DFT results

ion-pair production in the gas phase (e + TeS2 → TeS⁺ + S⁻ + e) was studied in B2GP-PLYP-D3(BJ)//ωB97X-D3(BJ) (remark: not checked against measurements), where its 0 K thermochemical limit for the reaction equals 9.13 eV.

the gas-phase dissociative electron attachment e⁻ + Ir(Me-amd)2 → Ir(Me-amd) + Me-amd⁻ (Me-amd: N,N'-dimethylacetamidinato) was studied in PBE0-D3(BJ)//ωB97X-D3(BJ) (remark: not checked against measurements), where its 0 K thermochemical limit for the reaction equals 3.46 eV.

Within ωB97M-V//ωB97X-D3(BJ), the gas-phase dissociative electron attachment e⁻ + Zr(NMe2)3 → Zr(NMe2)2⁻ + NMe2 (remark: not checked against measurements) is found to have a 0 K thermochemical limit for the reaction of 3.49 eV.

Within B2GP-PLYP-D3(BJ)//ωB97X-D3(BJ), the gas-phase dissociative electron attachment e⁻ + WSF → WS⁻ + F (remark: not checked against measurements; includes a large, rough spin-orbit shift; a ground state's spin is unsure; spin-contaminated) is found to have a 0 K thermochemical limit for the reaction of 4.56 eV.